Simulation summary

compound; case; functional; workfunction [eV]
Hf2ZrIn3; (010) film, about 13 Å thick ({110} on the underlying tetragonal axes); DFT-PBEsol; 4.0